At the HSE06 level, a complex of a substitutional magnesium impurity at the hafnium site and a substitutional yttrium impurity at the hafnium site in orthorhombic hafnium dioxide (HfO2) (Pca21) (remark: the host may rearrange around Mg_Hf(+1); the host may rearrange around Y_Hf(+1)) shows an E_bind (energy released on pairing) for Fermi level at the host's own trapped hole's level of 0.46 eV.

At the HSE06 level, a complex of a substitutional carbon impurity at the gallium site and a substitutional carbon impurity at the gallium site in gallium(III) nitride (GaN) shows an E_bind (energy released on pairing) for C_Ga⁺ + C_Ga²⁺ ⇌ (C_Ga-C_Ga)³⁺ of 0.95 eV, an E_bind (energy released on pairing) for C_Ga⁺ + C_Ga⁺ ⇌ (C_Ga-C_Ga)²⁺ of 0.90 eV, an E_bind (energy released on pairing) for C_Ga⁺ + C_Ga⁺ + e⁻ ⇌ (C_Ga-C_Ga)⁺ of 1.60 eV, an E_bind (energy released on pairing) for C_Ga⁺ + C_Ga⁺ + 2 e⁻ ⇌ (C_Ga-C_Ga)⁰ of 2.17 eV, an E_bind (energy released on pairing) for C_Ga⁺ + C_Ga⁺ + 3 e⁻ ⇌ (C_Ga-C_Ga)⁻ of 2.57 eV and an E_bind (energy released on pairing) for C_Ga⁺ + C_Ga⁺ + 4 e⁻ ⇌ (C_Ga-C_Ga)²⁻ of 2.66 eV.

At the HSE06 level, Mg on In's site next to N on O's site in bixbyite In2O3 (Ia-3) shows an E_bind (energy released on pairing) for Mg_In⁻ + N_O³⁺ ⇌ (Mg_In-N_O)²⁺ of 2.28 eV, an E_bind (energy released on pairing) for Mg_In⁻ + N_O²⁺ ⇌ (Mg_In-N_O)⁺ of 1.59 eV and an E_bind (energy released on pairing) for Mg_In⁻ + N_O⁰ ⇌ (Mg_In-N_O)⁻ of -0.12 eV.

According to r2SCAN, a complex of a substitutional nitrogen impurity at the oxygen site and a substitutional sulfur impurity at the oxygen site in beta-gallia has an E_bind (energy released on pairing) for N_O⁺ + S_O²⁺ ⇌ (N_O-S_O)³⁺ of 1.28 eV, an E_bind (energy released on pairing) for N_O⁺ + S_O⁰ ⇌ (N_O-S_O)⁺ of 1.86 eV and an E_bind (energy released on pairing) for N_O⁻ + S_O⁰ ⇌ (N_O-S_O)⁻ of 0.04 eV.

At the r2SCAN level, a complex of a substitutional gallium impurity at the tin site and a substitutional gallium impurity at the tin site in tetragonal rutile stannic oxide shows an E_bind (energy released on pairing) for Ga_Sn⁰ + Ga_Sn⁰ ⇌ (Ga_Sn-Ga_Sn)⁰ of -0.05 eV, an E_bind (energy released on pairing) for Ga_Sn⁻ + Ga_Sn⁰ ⇌ (Ga_Sn-Ga_Sn)⁻ of 0.09 eV and an E_bind (energy released on pairing) for Ga_Sn⁻ + Ga_Sn⁻ ⇌ (Ga_Sn-Ga_Sn)²⁻ of -0.39 eV.

According to HSE06, a complex of a substitutional phosphorus impurity at the carbon site and a silicon vacancy in 4H-silicon carbide (remark: P_C–v_Si can rearrange into a lower defect; v_Si(-4) may not be converged; v_Si can rearrange into a lower defect) has an E_bind (energy released on pairing) for P_C⁺ + V_Si⁴⁻ ⇌ (P_C-V_Si)³⁻ of 3.94 eV.

According to HSE06, a complex of a substitutional zirconium impurity at the yttrium site and an yttrium vacancy in C-type yttrium(III) oxide (remark: the host may rearrange around Zr_Y–v_Y(+2); the host may rearrange around v_Y(+1)) has an E_bind (energy released on pairing) for Zr_Y⁺ + V_Y⁺ ⇌ (Zr_Y-V_Y)²⁺ of 0.11 eV.

According to r2SCAN, N on O's site next to interstitial H in HfSiO4 (I41/amd) has an E_bind (energy released on pairing) for N_O⁺ + H_i⁺ ⇌ (N_O-H_i)²⁺ of 0.27 eV and an E_bind (energy released on pairing) for N_O⁻ + H_i⁺ ⇌ (N_O-H_i)⁰ of 2.08 eV.